Simulation summary

## Rb2Na2OsO6 in C2/m
r2SCAN meta-GGA results
effective mass of electrons: 1.80 m_0

## Ca6Co3RhO12 in P-1
r²SCAN+U results
effective mass of electrons: 4.70 m_0

## HfOS in P213
r2SCAN meta-GGA results
effective mass of electrons: 1.30 m_0

## RbNa(BF4)2 in R-3m
r2SCAN meta-GGA results
effective mass of electrons: 0.59 m_0

## MnHfF6 in C2/m
r²SCAN+U+rVV10 results
effective mass of electrons: 0.68 m_0

## Sr3C3H2 in Cmcm
r2SCAN meta-GGA results
effective mass of electrons: 0.62 m_0

## Ga2GeO5 in Cmcm
r2SCAN meta-GGA results
effective mass of electrons: 0.29 m_0

## EuAl2As2O7 in R32
r2SCAN meta-GGA results
effective mass of electrons: 1.40 m_0

## ordered Mg0.5Cd0.5Te in Pmc21
r²SCAN+rVV10 results
effective mass of electrons: 0.17 m_0

## Na2PtC2 in P-3m1
r2SCAN meta-GGA results
effective mass of electrons: 0.17 m_0

## Li5Pt2H9 in I4/mcm
r2SCAN meta-GGA results
effective mass of electrons: 0.41 m_0

## RbNpV2O8 in C2/m
r2SCAN meta-GGA results
effective mass of electrons: 1.90 m_0

## Ba3SiO in Imma
r²SCAN+rVV10 results
effective mass of electrons: 0.34 m_0

## Li2O2 in C2/m
r2SCAN meta-GGA results
effective mass of electrons: 1.10 m_0

## Ba2LaGaSe5 in P-1
r²SCAN+rVV10 results
effective mass of electrons: 0.63 m_0

## CsAg2F6 in R-3
r2SCAN meta-GGA results
effective mass of electrons: 3.60 m_0

## Ca2SnMoO6 in P21/c
r2SCAN meta-GGA results
effective mass of electrons: 4.50 m_0

## Cs2PbCl3F in Immm
r²SCAN+rVV10 results
effective mass of electrons: 0.39 m_0

## C15H13ClN2S in P-1
r²SCAN+rVV10 results
effective mass of electrons: 3.70 m_0

## C4H10Hg2O6P2 in P21/c
r²SCAN+rVV10 results
effective mass of electrons: 2.50 m_0

## Co3O2F4 in P-1
r²SCAN+U results
effective mass of electrons: 43.00 m_0

## Sr4N2Se in Cmcm
r2SCAN meta-GGA results
effective mass of electrons: 0.34 m_0

## KLiNpSe3 in P21/m
r²SCAN+rVV10 results
effective mass of electrons: 15.00 m_0

## Ba2Zn2P2O in C2/m
r2SCAN meta-GGA results
effective mass of electrons: 0.34 m_0